DFT results

With r2SCAN+U, we obtain for fenaksite (FeNaKSi4O10) a bulk modulus K of 54 GPa.